First-principles data

Crystal & Case & Method & Remark & Result \\
\hline
amorphous InGaZnO4 of low density (5.53 g/cm³) & O atom (bonded to 2 In and 3 Zn; to 1 In and 3 Zn without the defect; 3.14 Å from the defect) at interstitial H (charge -1; as H on metal; nearest metals Zn at 1.6 Å, Ga at 2.0 Å, Zn at 3.0 Å, Zn at 3.1 Å and In at 3.2 Å) & r2SCAN & such values missed their lab check; a learned potential made the glass; usually not the lowest form at this charge & quadrupole coupling C_Q of ¹⁷O 3.51 MHz; field-gradient asymmetry η 0.18 \\
TaF5 adsorbed on Ir(111), with a quarter layer of O in fcc hollows (2×2) & coverage 0.98 per nm², intact & rev-vdW-DF2 & not checked against measurements; counts from the monomer, though the vapour can be largely dimers; a bond of the surface opens & adsorption energy (negative if bound) -1.09 eV \\